Computed values

PBE run on orthorhombic InAu2 (space group Amm2), under biaxial strain of -1.5% in the (001) plane finished: a-axis length = 4.330 angstrom, unit-cell parameter b = 3.296 angstrom, lattice parameter c = 16.91 angstrom, mass per unit volume = 14.00 g/cm^3, mean nearest-neighbor separation = 2.856 angstrom, shortest center-to-vertex distance in the Au coordination polyhedron = 2.821 angstrom